First-principles data

Q: What does r2SCAN+rVV10 give for Rb2CdSiTe4 (I-42m)?
A: The density is 4.94 g/cm3, the decomposition energy (negative if stable) is -28 meV per atom and the crystal binding energy relative to isolated atoms is 2.98 eV per atom.

Task: estimate the r2SCAN+rVV10 result for Ag2InAlTe4 (I-4, #82).
Answer: density 5.66 g/cm3, decomposition energy (negative if stable) 0 meV per atom and crystal binding energy relative to isolated atoms 3.20 eV per atom

Q: What does r2SCAN+rVV10 give for CsKPd2Se4 (C222_1, #20)?
A: The density is 5.06 g/cm3, the decomposition energy (negative if stable) is 38 meV per atom and the crystal binding energy relative to isolated atoms is 3.47 eV per atom.

Task: estimate the r²SCAN result for calcium niobium oxynitride (I4cm, #108).
Answer: density 4.78 g/cm3 and crystal binding energy relative to isolated atoms 6.30 eV per atom

Q: What does r²SCAN give for VMnCo3Sn (P-3m1, #164)?
A: The density is 8.64 g/cm3, the decomposition energy (negative if stable) is 21 meV per atom, the crystal binding energy relative to isolated atoms is 4.36 eV per atom and the electronic DOS g(E_F) is 0.42 per eV per atom.

Task: estimate the r²SCAN result for LiNi6Si4 (P-6m2, #187).
Answer: density 5.99 g/cm3, decomposition energy (negative if stable) 3 meV per atom, crystal binding energy relative to isolated atoms 4.87 eV per atom and electronic DOS g(E_F) 0.31 per eV per atom

Task: estimate the r2SCAN+D3 result for barium diazenide (I4/mmm, #139).
Answer: density 5.03 g/cm3, decomposition energy (negative if stable) 25 meV per atom and electronic DOS g(E_F) 0.56 per eV per atom

Q: What does r2SCAN+rVV10 give for Be2ZrN2 (P6_3/mmc, #194)?
A: The density is 5.32 g/cm3 and the crystal binding energy relative to isolated atoms is 5.98 eV per atom.

Q: What does rev-vdW-DF2 give for CdIn2I8 (P-3)?
A: The density is 4.50 g/cm3.

Task: estimate the r²SCAN result for CuZr2S4 (Fd-3m, #227).
Answer: density 4.42 g/cm3, decomposition energy (negative if stable) -1 meV per atom, crystal binding energy relative to isolated atoms 5.42 eV per atom and electronic DOS g(E_F) 0.40 per eV per atom

Task: estimate the r²SCAN result for Li3MgPd2Ge2 (I-42d, #122).
Answer: density 5.84 g/cm3, decomposition energy (negative if stable) 2 meV per atom, crystal binding energy relative to isolated atoms 3.34 eV per atom and electronic DOS g(E_F) 0.32 per eV per atom

Q: What does r2SCAN+rVV10 give for Rb6CdBr8F32 (P422, #89)?
A: The density is 3.66 g/cm3 and the crystal binding energy relative to isolated atoms is 2.66 eV per atom.

Task: estimate the r²SCAN result for Ti2In5 (P4/mbm, #127).
Answer: density 7.35 g/cm3, decomposition energy (negative if stable) -102 meV per atom, crystal binding energy relative to isolated atoms 3.30 eV per atom and electronic DOS g(E_F) 0.36 per eV per atom

Task: estimate the r2SCAN+D4 result for β-tellurium(I) iodide.
Answer: density 5.32 g/cm3 and decomposition energy (negative if stable) -4 meV per atom
Experimentally, TeI (C2/m) has a density of 5.56 g/cm³ (β, single crystal).

Task: estimate the r²SCAN result for gallium(I) tetrachloroaluminate (Pnna, #52).
Answer: density 2.38 g/cm3, decomposition energy (negative if stable) 14 meV per atom and crystal binding energy relative to isolated atoms 3.41 eV per atom

Task: estimate the r²SCAN result for NaAsSe2 (C2/c).
Answer: density 4.13 g/cm3 and crystal binding energy relative to isolated atoms 2.89 eV per atom

Q: What does r²SCAN give for dibismuth triselenide (Pnnm, #58)?
A: The density is 6.88 g/cm3, the decomposition energy (negative if stable) is -72 meV per atom and the crystal binding energy relative to isolated atoms is 2.86 eV per atom.
In the lab, Bi2Se3 (R-3m) shows a cohesive energy of 2.62 eV per atom (heats of formation). In the lab, Bi2Se3 (rhombohedral, R-3m) shows a density of 7.66 g/cm³ (293 K).

Q: What does r²SCAN give for LaNiC2 (Amm2)?
A: The density is 6.61 g/cm3, the crystal binding energy relative to isolated atoms is 6.30 eV per atom and the electronic DOS g(E_F) is 0.506 per eV per atom.

Q: What does r2SCAN+rVV10 give for K8OF3 (R-3m, #166)?
A: The density is 1.68 g/cm3, the decomposition energy (negative if stable) is 46 meV per atom, the crystal binding energy relative to isolated atoms is 2.81 eV per atom and the electronic DOS g(E_F) is 0.20 per eV per atom.

Task: estimate the r2SCAN+rVV10 result for KBaBiSb2 (Imm2, #44).
Answer: density 5.82 g/cm3, decomposition energy (negative if stable) 29 meV per atom, crystal binding energy relative to isolated atoms 2.98 eV per atom and electronic DOS g(E_F) 0.39 per eV per atom

Task: estimate the r²SCAN result for Li2RuSi (P4/nmm, #129).
Answer: density 4.55 g/cm3, decomposition energy (negative if stable) -72 meV per atom, crystal binding energy relative to isolated atoms 3.99 eV per atom and electronic DOS g(E_F) 0.26 per eV per atom

Task: estimate the r²SCAN result for RaPdH3 (I4/mmm, #139).
Answer: density 7.63 g/cm3, decomposition energy (negative if stable) -18 meV per atom and crystal binding energy relative to isolated atoms 3.01 eV per atom

Q: What does r²SCAN give for HfZr4C5 (I4/m, #87)?
A: The density is 7.73 g/cm3, the decomposition energy (negative if stable) is 2 meV per atom, the crystal binding energy relative to isolated atoms is 7.74 eV per atom and the electronic DOS g(E_F) is 0.13 per eV per atom.

Q: What does GGA-PBE give for Na2ZnSb4 (I-42d, #122)?
A: The density is 4.52 g/cm3, the decomposition energy (negative if stable) is 37 meV per atom and the crystal binding energy relative to isolated atoms is 2.20 eV per atom.